Task: estimate the RPBE ΔSCF on r2SCAN+rVV10 geometries result for a surface Co atom (bonded to H and 9 Co, and to C of the adsorbate; level with the adsorbate-free surface's top heavy atom; one of 2 alike) beside intact adsorbed MgCp2 on uncovered (0001) face of cobalt (coverage 1.19 × 10¹⁴ cm⁻²) (remark: its lab check passed, but had no case like this; partly dissociated, with a bond stretched by over 18%; its calibration, in a metal, may not carry over; at best metastable, as a reacted form is lower; about the mean of a spin-split line).
Answer: binding energy of the Co 2p3/2 photoemission line (zero at the Fermi level, calibrated using one measured line) 778.13 eV